| compound | case | functional | remark | result |
|---|---|---|---|---|
| vitreous In<sub>2</sub>O<sub>3</sub> | reaction In-O + HCl → In-Cl + H-O of one molecule with one In-O bond, at one 2.02 Å In–O bond chosen for a low-energy product, with the attacked In bonded to 5 O and the leaving O bonded to 3 In at 91° and 119° to the bond, in the product | r2SCAN+rVV10 | a learned potential made the glass; other bonds change too; the molecule falls apart with no barrier; the attacked bond doesn't fully break | Bader charge of the attacked In 1.92 e; Bader charge of the leaving O -1.33 e; Bader charge of the molecule's Cl -0.68 e; Bader charge of the transferred H 0.64 e |
| vitreous InGaZnO<sub>4</sub> | reaction In-O + H2 → In-H + H-O of one molecule with one In-O bond, at one 2.18 Å bond picked as typical, with the attacked In bonded to 5 O, and the leaving O to 1 Ga, 1 Zn and 1 In at angles of 114° and 126° to the bond, before the molecule comes | r2SCAN+rVV10 | a learned potential made the glass | Bader charge of the attacked In 1.89 e; Bader charge of the leaving O -1.29 e |